Calculated properties

| Crystal | Functional | Remark | Result |
|---|---|---|---|
| gold adatom on ruthenium (0001) | transition-state theory on RPBE with r2SCAN+rVV10's prefactor | the same calculation in r2SCAN+rVV10 missed its lab check on barriers; only a scale, as the barrier is under 3 kT | per-path rate constant for hopping in the lowest-barrier direction at 100 °C 6.5e+10 s⁻¹; per-path rate constant for hopping in the lowest-barrier direction at 250 °C 1.4e+11 s⁻¹; per-path rate constant for hopping in the lowest-barrier direction at 400 °C 2.2e+11 s⁻¹ |
| Cu adatom (single) on Cu(111), top layer Cu_3Pt in composition | transition-state theory on RPBE with r2SCAN+rVV10's prefactor | not checked against measurements; the added element's arrangement is assumed | per-path rate constant for hopping in the lowest-barrier direction at 25 °C 6e+09 s⁻¹; per-path rate constant for hopping in the lowest-barrier direction at 100 °C 2e+10 s⁻¹; per-path rate constant for hopping in the lowest-barrier direction at 250 °C 7.9e+10 s⁻¹ |